Simulation summary

ordered CuAl0.5Ga0.5Se2 (I-4), Bi on the Se site, 1 in 16 | PBE (remark: doubtful) | net spin magnetization integrated over the cell: 0.107 μB | maximum local spin moment: 0.016 μB
WSSe (R3m), 2D form, 2 layers | HSEsol (remark: doubtful) | electron affinity: 3.19 eV
ordered Ga0.5Al0.5N(11-20) surface (R3m), 6.3 Å film | PBEsol | specific surface energy: 2.16 J m-2
ordered Hf0.4Zr0.4Ti0.2N (Immm) | PET-OMat-S (machine-learned potential) | average volume per atom: 11.5 Å³ per atom
GaBAs2 (P-4m2) | LDA (remark: doubtful: the cell and its end members may not have kept one structure) | ΔE_mix vs. F-43m BAs and F-43m GaAs: 190.7 meV per atom
intermetallic Ti2NbAl3(10-10) surface (P-3m1), 15.6 Å film | PBE | density of states within about 0.2 eV of the Fermi energy: 0.787 states/eV per atom
MgSbSe3 (R-3) | r2SCAN+D4 | electron effective mass m*: 0.52 m_0
SrPbCuO3 (Imm2), (100) surface, 5.3 Å film | PBEsol | specific surface energy: 1.07 J m-2
ordered Hg0.5Zn0.5O(11-20) surface (P3m1), 5.0 Å film | PBE+D3 | electron affinity: 4.17 eV
ordered Sn0.125Si0.375Ge0.5 (P3m1), As on the Ge site (site 2 of 4), 1 in 16 | LDA | unit-cell edge length a: 3.972 Å | lattice constant c: 13.13 Å | mean distance between the dopant and its 4 nearest neighbours: 2.560 Å | atomic volume change ΔΩ/Ω0: 0.167 %
gallium scandium nitride Ga2ScN3 (Cm) | r2SCAN+D3(BJ) | Debye temperature from elastic constants: 548.0 K
TiSiGe(1 0 0) surface (C2/m), 20.6 Å film | PBEsol | computed energy gap: 0.00 eV
ordered In0.5Ga0.5Sb(11-20) surface (P3m1), 9.1 Å film | PBE | ionisation energy: 4.76 eV
Li2GeO3 (Cmc21), (100) surface, 4.8 Å film | PBE+D3 (remark: doubtful: it includes the strain energy of another functional's geometry) | specific surface energy: 0.85 J m-2
alpha-ZrSi(0 1 0) surface (Pnma), 3.8 Å film | PBE | density of states within about 0.2 eV of the Fermi energy: 0.618 states/eV per atom
intermetallic RuNi3(1 0 0) surface (Pmmn), 8.2 Å film | PBEsol | density of states within about 0.2 eV of the Fermi energy: 1.733 states/eV per atom
ordered Cd0.75Zn0.25S (Pmm2) | PBE | Hill-averaged shear modulus GH: 20.31 GPa | Hill-averaged Young's modulus: 54.42 GPa
Hf2Zr2N3 (R3m), neutral Hf vacancy (3-fold site), under -0.8% of biaxial strain in the (0001) plane (on the ordered crystal's own axes), 28-atom cell | PBEsol (remark: doubtful) | density of states within about 0.4 eV of the Fermi energy: 0.422 states/eV per atom
Hf2ZrS4Te2, neutral Hf vacancy in a sheet, 36-atom cell | r2SCAN | vertical distance between the top and bottom atoms: 4.002 Å | mean outward displacement of first-shell atoms from the defect site: 0.327 Å | maximum host-atom displacement: 0.923 Å
intermetallic Ca2GaSn(0 1 0) surface (Amm2), 9.1 Å film | PBE | vacuum work function: 2.99 eV
magnesium tin oxide MgSnO2 (P21/m), (0 1 0) surface plane, 3.5 Å film | r2SCAN | ionisation energy: 4.89 eV
ordered In0.4Ga0.4Al0.2As (Cm), Sn on the In site (site 1 of 2), 1 in 6 | PET-MAD-S 1.6 (machine-learned potential) | substitution energy E_sub: 0.58 eV
ordered BiSI0.5Cl0.5 (Pmn21) | SevenNet-0+D3(BJ) (machine-learned potential) | average volume per atom: 27.4 Å³ per atom
InGaSe2 (Pm) | LDA (remark: doubtful: the gap is so narrow that the bands may be inverted) | harmonic mean of the directional hole effective masses: 0.083 m_0